MnCo4Te6 in R-3, No. 148, -1% (0001) biaxial strain
functional: hybrid DFT (HSE06)
remark: not the ground state
theoretical band gap: 0.0 eV